First-principles data

trigonal CoAgAl [P3m1, No. 156] by PET-OMat-S (machine-learned potential) → B0 110 GPa
ordered HfS0.5Se1.5, nanosheet by DFT (PBE) → mean nearest-neighbour distance 2.617 Å, thickness between the outermost atoms 3.300 Å, cell length a 3.744 Å, mean bond length between the Hf site and its 6 nearest neighbours 2.656 Å
monoclinic Sr2ZrCAs4 [C2/m, No. 12] by DFT (PBE) → V/N 22 Å3/atom
HfNbC2 [P4/mmm] by PET-MAD-S 1.6 (machine-learned potential) → lowest zone-center optical phonon frequency (negative if imaginary) 161.1 cm^-1
monoclinic PtPdTe4 [P2_1/c, No. 14], -1.2% uniaxial strain along [001] by r2SCAN meta-GGA → V/N 25 Å3/atom
cubic CoGe, at 6 GPa by r2SCAN meta-GGA (remark: without LO-TO splitting) → maximum zone-center phonon frequency (no LO-TO splitting) 313 cm^-1
tetragonal V2O5 [I4/mmm, No. 139], at 5 GPa by PBE+U → electronic DOS in a window of about ±0.2 eV centered on the Fermi energy 0.233 states/eV per atom
hexagonal YFe3Ga2 [P6/mmm, No. 191] by DFT (PBE) → ΔEf -0.2 eV per atom